Sc2GaO (P63/mmc, #194) by r2SCAN → net magnetization 0.00 Bohr magnetons per atom
Na22Sb7S31 (P2) by r2SCAN → volumetric mass density 2.64 g/cm3, energy above the convex hull of competing phases 20 meV per atom, atomisation energy per atom 3.11 eV per atom